Simulation summary

| Crystal | Functional | Remark | Mixing enthalpy (reference states: Pt and Pd, both in space group Fm-3m) [meV/atom] |
|---|---|---|---|
| L10 PdPt | LDA (VWN) | doubtful: it includes the strain energy of another functional's geometry | -36.17 |